gaseous InBr3(NHMe2)⁻, doublet, anion of: tribromo(dimethylamine)indium / ωB97X-D3(BJ) / maximum Hirshfeld atomic spin population for Br 0.17 / Hirshfeld spin population on the dimethylamine ligand 0.01
gaseous InBr3(thf)⁻, doublet, anion of: tribromo(tetrahydrofuran)indium / ωB97X-D3(BJ) / maximum Hirshfeld atomic spin population for Br 0.16 / Hirshfeld spin population on the tetrahydrofuran ligand 0.00
gaseous BBr3(CO)⁻, doublet, anion of: tribromo(carbonyl)boron / ωB97X-D3(BJ) / maximum Hirshfeld atomic spin population for Br 0.05 / Hirshfeld spin population on the carbonyl ligand 0.81
gaseous GaBr3(NHMe2)⁻, doublet, anion of: tribromo(dimethylamine)gallium / ωB97X-D3(BJ) / maximum Hirshfeld atomic spin population for Br 0.18 / Hirshfeld spin population on the dimethylamine ligand 0.02